First-principles data

CoAl3 (P63/mmc), (0001) surface, 7.5 Å film
functional: LDA
near-Fermi-level density of states (DOS, window half-width ≈ 0.2 eV): 0.598 states/eV per atom